crystal & space group & system & theory & result \\
\hline
AuInTe2 & I-42m & electrons & HSE06+SOC & maximum S²σ/τ at 300 K for abs(S) ≥ 100 μV/K 2.5 ×10¹⁰ W/(m K² s); maximum S²σ/τ at 600 K for abs(S) ≥ 100 μV/K 18 ×10¹⁰ W/(m K² s) \\
tetragonal ZnHfN2 & I-42d, No. 122 & hole transport & HSE06+SOC & peak relaxation-time-normalized power factor at 300 K 36 ×10¹⁰ W/(m K² s); peak relaxation-time-normalized power factor at 600 K 55 ×10¹⁰ W/(m K² s); peak relaxation-time-normalized power factor at 900 K 59 ×10¹⁰ W/(m K² s) \\